HfO2 (space group Pca21), C on O's site next to a vacancy of O, charge +3, spin 1/2, on the O site with 3 Hf at a mean 2.10 Å and the O site with 4 Hf at a mean 2.18 Å, about C1 symmetry, nucleus: O with 4 Hf at 2.12 to 2.32 Å, 2.77 Å from the atom with the most spin
functional: HSE
remark: the electron may be partly the host's own
isotropic ¹⁷O hyperfine coupling a: -14.3 MHz
axial ¹⁷O hyperfine coupling b (A∥ = a + 2b): -4.86 MHz
quadrupole coupling eQVzz/h of ¹⁷O: 0.89 MHz
field-gradient asymmetry η: 0.26
net spin on the atom (in its Voronoi cell): 0.035 electrons
net s spin on the atom (in its PAW sphere): 0.002 electrons

α-Al$_{2}$O$_{3}$ (space group R-3c), pair made of a carbon dopant on an aluminum site and a zinc dopant on an aluminum site, charge -1, spin 1/2, about C1 symmetry, nucleus: O with 1 C at 1.40 Å and 3 Al at 1.97 to 2.12 Å, 1.4 Å from the atom with the most spin
functional: PBEsol on HSE06 geometries
isotropic ¹⁷O hyperfine coupling a: -12.9 MHz
axial ¹⁷O hyperfine coupling b (A∥ = a + 2b): -12.1 MHz
quadrupole coupling eQVzz/h of ¹⁷O: -8.14 MHz
net spin on the atom (in its Voronoi cell): 0.067 electrons